| compound | case | method | remark | average in-plane stress (tensile positive) [GPa] |
|---|---|---|---|---|
| perovskite SrTiO3 with 4 Ca for Sr in 8 formula units | one quasi-random cell, (001) film at -3% biaxial strain, space group P42mc | DFT-LDA | not checked against measurements; for one orientation of the dopants | -7.0 |